Relaxed structures from a DFT study of a recoiling N atom in GaN (P63mc); wurtzite structure, bonded to 4 Ga, 192-atom cell at 0 K, 33° from pointing at a bonded neighbour, on a line that passes 1.1 Å from the Ga atom 1.6 Å ahead

They can include metastable forms, forms that only their symmetry keeps from distorting, and reference structures, such as a clean host or a free molecule. Many lattices were held, and may come from another functional. Learned potentials proposed many of the starting structures, and made any amorphous part.

A supercell after a recoil (96 Ga and 96 N atoms), relaxed in r2SCAN:
192
Lattice="4.7818 8.2823 -10.3832 -4.7818 -8.2823 -10.3832 -4.7818 13.8038 0" pbc="T T T"
N -1.607 4.505 -18.89
N -0.024 1.831 -18.796
N -3.223 7.381 -18.81
N -4.826 10.128 -18.788
N -3.227 12.873 -18.793
Ga -1.641 6.366 -18.283
Ga -1.646 0.917 -18.139
Ga -0.042 3.662 -18.141
Ga -3.233 9.214 -18.139
Ga -4.827 11.966 -18.141
Ga -3.23 14.702 -18.143
N -1.567 5.88 -16.533
N -1.633 0.901 -16.185
N 0.05 3.541 -16.207
N -3.29 3.555 -16.203
N -4.804 6.46 -16.174
N -6.414 9.204 -16.181
N -3.273 9.303 -16.194
N 0.012 9.294 -16.206
N -4.831 11.994 -16.187
N -1.62 11.956 -16.189
N -3.19 14.673 -16.194
Ga -1.628 4.327 -15.576
Ga -1.629 15.64 -15.558
Ga -1.647 -0.928 -15.547
Ga 0.002 1.747 -15.541
Ga -3.259 1.765 -15.542
Ga -4.786 4.611 -15.549
Ga 1.524 4.607 -15.521
N -1.64 6.868 -15.483
Ga -1.627 10.113 -15.542
Ga -4.852 10.177 -15.536
Ga -3.208 12.854 -15.541
Ga -3.36 7.527 -15.425
Ga 0.081 7.53 -15.418
N -3.23 -3.675 -13.594
N -4.823 -0.92 -13.588
N -1.647 -0.917 -13.586
N -3.238 1.827 -13.588
N -0.035 1.818 -13.587
N -1.628 4.537 -13.638
N -4.817 4.619 -13.591
N 1.553 4.609 -13.576
N -6.44 7.373 -13.581
N -1.634 10.124 -13.579
N 1.565 10.149 -13.596
N -4.842 10.154 -13.573
N -3.231 12.879 -13.584
N -0.045 12.89 -13.608
N -1.635 15.65 -13.604
N -3.343 7.445 -13.473
N 0.08 7.441 -13.472
Ga -1.634 6.477 -13.24
Ga -3.235 -1.837 -12.954
Ga -4.834 0.925 -12.955
Ga -1.644 0.921 -12.95
Ga -6.408 3.688 -12.967
Ga -3.23 3.682 -12.964
Ga -0.039 3.671 -12.952
Ga -6.42 9.213 -12.953
Ga -1.634 11.967 -12.953
Ga 1.55 11.979 -12.973
Ga -3.22 14.722 -12.951
Ga -0.041 14.727 -12.969
Ga -1.633 17.486 -12.952
Ga 1.592 6.445 -12.898
Ga -4.858 6.451 -12.904
Ga -3.245 9.253 -12.895
Ga -0.026 9.255 -12.892
Ga -4.835 11.982 -12.937
N -1.634 6.442 -11.096
N -4.799 -4.619 -11.013
N -3.227 -1.856 -10.977
N -6.413 -1.849 -11.003
N -4.819 0.922 -11.005
N -1.633 0.909 -10.992
N -6.408 3.678 -11.008
N -3.227 3.68 -11.008
N -0.036 3.675 -10.998
N -8.003 6.437 -11.001
N -4.834 6.439 -10.958
N 1.572 6.43 -10.957
N -6.419 9.206 -10.97
N -0.044 9.225 -10.954
N 3.151 9.197 -10.999
N -4.825 11.97 -10.978
N -1.627 11.972 -10.994
N 1.546 11.952 -11.025
N -3.218 14.727 -10.995
N -0.035 14.723 -11.013
N -1.627 17.479 -10.998
N -0.032 20.241 -10.996
N -3.231 9.231 -10.948
Ga -4.815 -6.462 -10.367
Ga -3.232 -3.692 -10.387
Ga -4.822 -0.911 -10.374
Ga -6.413 1.842 -10.366
Ga -3.22 1.847 -10.37
Ga -0.035 1.839 -10.364
Ga -7.998 4.593 -10.368
Ga -4.816 4.594 -10.36
Ga -1.634 4.634 -10.402
Ga -0.065 7.348 -10.4
Ga -3.196 7.352 -10.397
Ga 1.562 10.121 -10.352
Ga 3.147 12.847 -10.421
Ga -3.218 12.889 -10.36
Ga -0.027 12.888 -10.363
Ga -1.619 15.642 -10.353
Ga 1.552 15.649 -10.373
Ga -0.035 18.399 -10.356
Ga -1.635 -0.922 -10.34
Ga 1.56 4.59 -10.347
Ga -6.416 7.356 -10.347
Ga 3.158 7.355 -10.343
Ga -4.822 10.132 -10.332
Ga -1.633 10.14 -10.325
N -4.818 -0.918 -8.433
N -1.664 -0.947 -8.383
N -6.416 1.839 -8.409
N -3.229 1.845 -8.415
N -0.046 1.827 -8.405
N -4.832 4.605 -8.402
N -1.636 4.606 -8.428
N 1.555 4.591 -8.393
N -6.439 7.384 -8.392
N -3.228 7.369 -8.418
N -0.048 7.356 -8.422
N 3.149 7.364 -8.393
N -4.863 10.131 -8.382
N -1.646 10.136 -8.376
N 1.549 10.107 -8.404
N -3.233 12.882 -8.401
N -0.022 12.888 -8.404
N -1.618 15.637 -8.396
Ga -4.824 0.934 -7.764
Ga -1.648 0.925 -7.759
Ga -6.42 3.675 -7.759
Ga -3.225 3.692 -7.78
Ga -0.05 3.679 -7.779
Ga -4.814 6.449 -7.776
Ga -1.635 6.441 -7.776
Ga 1.543 6.443 -7.771
Ga -3.238 9.202 -7.759
Ga -0.049 9.19 -7.768
Ga 1.559 11.946 -7.763
Ga -1.627 11.979 -7.758
Ga -3.221 14.728 -7.77
Ga -1.628 17.48 -7.758
Ga -3.274 -1.81 -7.707
Ga -6.445 9.211 -7.746
Ga -4.829 11.974 -7.747
Ga -0.004 14.728 -7.748
N -3.23 -1.826 -5.774
N -1.625 0.918 -5.806
N -3.208 3.712 -5.821
N -0.039 3.677 -5.814
N -1.636 6.436 -5.815
N 1.549 6.431 -5.809
N -4.816 6.452 -5.818
N -6.435 9.22 -5.807
N -3.232 9.204 -5.807
N -0.065 9.157 -5.813
N -4.81 11.965 -5.8
N -1.618 11.978 -5.804
N -3.218 14.726 -5.811
Ga -0.029 1.838 -5.178
Ga -3.191 1.89 -5.166
Ga -4.814 4.605 -5.182
Ga -1.62 4.608 -5.172
Ga 1.555 4.592 -5.173
Ga -0.047 7.336 -5.165
Ga -3.22 7.36 -5.17
Ga -4.82 10.123 -5.167
Ga -1.626 10.13 -5.184
Ga -3.209 12.888 -5.171
Ga -1.629 15.645 -5.159
Ga -1.605 -0.918 -5.146
N -1.609 -0.919 -3.199
N -0.048 1.839 -3.219
N -1.627 4.61 -3.212
N -3.227 7.368 -3.216
N -4.825 10.124 -3.215
N -1.636 10.129 -3.224
N -3.222 12.887 -3.214
Ga -1.643 0.924 -2.572
Ga -0.036 3.676 -2.599
Ga -1.636 6.45 -2.573
Ga -3.228 9.213 -2.579
Ga -4.809 11.964 -2.567
Ga -3.241 14.725 -2.577
N -3.223 9.206 -0.627
